Calculations on a (110)-cut slab of Ti3Te4 (thickness of about 7 Å, with substitution of the outermost Te by S) with r2SCAN (remark: doubtful) yield a vacuum work function of 4.53 eV. With N12-SX, we obtain for S_Cl (4-fold site) in RbLiCl2 in No. 63 (1 out of 24) a calculated largest energy gap near the Fermi level of 3.505 eV, a calculated electronic gap between occupied and empty levels of 1.747 eV, a net spin magnetic moment per cell of 1 Bohr magnetons and a largest local spin magnetic moment μ_spin of 0.529 Bohr magnetons. Calculations on Nb_Ge[0] in CrSi2-type NbGe2 (27-atom simulation cell) with r²SCAN+D3(BJ)-ATM yield a N(E) within ~0.4 eV of EF of 0.357 states/eV per atom. Calculations on SrNi2ZnF8(100) in No. 65 (film thickness 10.2 Å) with HSEsol yield a largest local spin magnetic moment μ_spin of 1.799 Bohr magnetons. Calculations on the (0001) surface of Mg4Pt3 in R-3m (21.2 Å film) with HSE06 (remark: doubtful) yield a N(E) within ~0.2 eV of EF of 0.298 states/eV per atom. Calculations on N_O in K2SO3 in No. 164 (1 out of 18) with PBEsol yield an a-axis lattice constant of 5.952 Å, a cell length c of 6.989 Å, a d_avg (doped site to nearest atom) of 1.510 Å and a ΔV_atom/V_atom of 1.031 %. With r2SCAN, we obtain for Zr2NbCN2 in No. 139 an a-axis lattice constant of 3.209 Å, a cell length c of 13.81 Å, a density of 7.365 g cm⁻³, a mean distance to the closest neighbouring atom of 2.250 Å and a shortest nearest-neighbor distance of 2.229 Å. With HSE06, we obtain for V_O[0] (site 2 of 4) in Cu4In3GaO8 in No. 10 (32-atom simulation cell) a calculated largest energy gap near the Fermi level of 1.992 eV and a calculated electronic gap between occupied and empty levels of 1.992 eV. Calculations on the (100) surface of CoNiCu in P4/nmm (6.2 Å film) with SCAN+rVV10 (remark: doubtful: it includes the strain energy of another functional's geometry) yield a surface energy of 2.55 J m-2. With HISS+SOC, we obtain for the (11-20) surface of K5AuP2 in R-3m (13.9 Å film) an E_vac − E_VBM of 2.57 eV. With PBEsol, we obtain for V_Ir[0] (next to 8 Ir and 4 Rh) in Ir3Rh in No. 123 (Ir-rich limit, 32-atom supercell) an energy of formation of 1.85 eV. Calculations on V_P[0] (site 3 of 7) in Ga4Al4NP7 in No. 8 (32-atom simulation cell) with r2SCAN (remark: doubtful: the moment doesn't fit the electron count, so bands are partly filled on this k-mesh) yield a net spin magnetic moment per cell of 0.556 Bohr magnetons and a largest local spin magnetic moment μ_spin of 0.072 Bohr magnetons.